Calculated properties

Crystal  Symmetry  Theory  Remark  Top optical phonon [cm-1]
NaSbSeTe  Pmn21  SevenNet-0+D3(BJ) (machine-learned potential)  doubtful; without LO-TO splitting  230
In2SeS  P-3m1  PBE+D3(BJ)-ATM  without LO-TO splitting  271
NiCuAl3  P3m1  PBEsol  without LO-TO splitting  386
LiBiCl4  C2/m  PBE+D3(BJ)  without LO-TO splitting  271
tin zinc selenide (SnZnSe2)  R3m  LDA  without LO-TO splitting  251
Bi3SbSe3Te3  Pm  PET-OMAD-S+D3(BJ) (machine-learned potential)  without LO-TO splitting  170
Ni-Cu compound NiCu6  C2/m  PET-OMat-S (machine-learned potential)  without LO-TO splitting  259
tantalum niobium phosphide (Ta2NbP3)  P-62m  PBEsol  without LO-TO splitting  384
TiPtSi2  Pmn21  MACE-MPA-0 (machine-learned potential)  without LO-TO splitting  311
BiSbSeTe2  R3m  PBE+D3(BJ)  without LO-TO splitting  172
Ru-Co-Ni compound Ru2CoNi  Pmmm  MACE-MPA-0 (machine-learned potential)  without LO-TO splitting  214
Mn2RuPtP2  Pmn21  PET-OMat-S (machine-learned potential)  without LO-TO splitting  441
Co-Ni-Cu compound CoNi2Cu3  Pmmm  EAM (force field)  without LO-TO splitting  301
Zn2PI  R3m  SevenNet-0+D3(BJ) (machine-learned potential)  without LO-TO splitting  330
TaNbC2  P-6m2  PET-OMAD-S (machine-learned potential)  without LO-TO splitting  656
In3P2As  I-4m2  PBE  without LO-TO splitting  306
strontium scandium vanadium oxide (Sr2ScVO6)  I4/m  PBEsol  without LO-TO splitting  801
ZrSnS2Se2  Pm  MACE-MPA-0+D3(BJ) (machine-learned potential)  without LO-TO splitting  305
magnesium zinc selenide (MgZnSe2)  R3m  PBEsol  without LO-TO splitting  293
In5Sb4Bi  R3m  PBEsol  without LO-TO splitting  176
Mn-Fe-Co compound MnFeCo2  P4mm  PBEsol  doubtful; without LO-TO splitting  245
TiSiO4  Cmmm  PBEsol  without LO-TO splitting  849
yttrium scandium nitride (YSc2N3)  I4/mmm  SevenNet-l3i5 (machine-learned potential)  without LO-TO splitting  601
zirconium tungsten carbide (ZrWC2)  P-6m2  r2SCAN  without LO-TO splitting  744
zirconium tungsten titanium carbide (ZrWTi2C4)  R-3m  PET-OMat-S (machine-learned potential)  without LO-TO splitting  714
Sc5AlN6  C2/m  PET-MAD-S 1.6+D3(BJ) (machine-learned potential)  without LO-TO splitting  697
Cd5S2Se2Te  I-4m2  Stillinger-Weber (force field)  without LO-TO splitting  372
LiCuS  P42/mmc  PBEsol  without LO-TO splitting  485
Fe-Co-Ni compound Fe2CoNi2  I4/mmm  MACE-MPA-0 (machine-learned potential)  without LO-TO splitting  230
Pb5S4Te  R-3m  PBE  without LO-TO splitting  220
scandium copper indium oxide (ScCu3In2O6)  C2/m  SevenNet-0 (machine-learned potential)  without LO-TO splitting  656
HfTiGeSi3  C2  PET-OMat-S (machine-learned potential)  without LO-TO splitting  359